DFT results

With PBEsol on r2SCAN+rVV10 geometries, we obtain for a w-Al₀.₆₇Sc₀.₃₃N(0001) capacitor (Mo(110) electrodes, shorted, V = 0) (8 cation planes thick, ordered alloy with zigzag chains of the rarer cation, bcc Mo strained to fit the film, single domain, with In in place of all the outermost cations at its top interface, polarized toward the top interface) (remark: not checked against measurements; an interface reacted) a shift of the top interface's electron barrier from the stoichiometric interface's of -0.31 eV. Calculations on a shorted capacitor of wurtzite Al0.67Sc0.33N (0001) between Ru(0001) electrodes (8 cation planes thick, ordered alloy with zigzag chains of the rarer cation, hcp Ru strained to fit the film, abrupt single-domain model, with 1 N added for each outermost cation at its top interface, polarized toward the top interface) with r2SCAN+rVV10 (remark: not checked against measurements) yield a shift of the top interface's electron barrier from the stoichiometric interface's of 0.23 eV.